- silver indium sulfide AgInS2 (Pmn2_1): LDA N(E) within ~0.4 eV of EF 0.085 states/eV per atom